First-principles data

monoclinic zirconium oxide (space group P2$_1$/c, No. 14), Ti–Ga complex (Ti$_{Zr}$–Ga$_{Zr}$), charge 0, spin 1/2, about C1 symmetry, nucleus: O with 1 Ti at 2.08 Å and 3 Zr at 2.19 to 2.38 Å, 2.47 Å from the atom with the most spin
functional: PBEsol on HSE06 geometries
remark: a lower, rearranged state exists; the sign means little, as η is near 1
¹⁷O quadrupolar coupling constant C$_Q$: -1.98 MHz

monoclinic hafnium dioxide (space group P2$_1$/c, No. 14), Ti–N complex (Ti$_{Hf}$–N$_{O}$), charge +2, spin 1/2, on the O site with 3 Hf at a mean 2.08 Å, about C1 symmetry, nucleus: O with 3 Hf at 2.04 to 2.12 Å, 2.8 Å from the atom with the most spin
functional: r²SCAN on HSE06 geometries
¹⁷O quadrupolar coupling constant C$_Q$: -0.76 MHz
Voronoi spin population of the atom: 0.019 electrons

α-Al2O3 (space group R-3c), Hf on Al's site next to Y on Al's site, charge 0, spin 1/2, about C3 symmetry, nucleus: O with 3 Al at 1.84 to 1.98 Å and 1 Hf at 2.04 Å, 2.04 Å from the atom with the most spin, mean of 3 alike
functional: PBEsol on HSE06 geometries
remark: the sign means little, as η is near 1
¹⁷O quadrupolar coupling constant C$_Q$: 2.40 MHz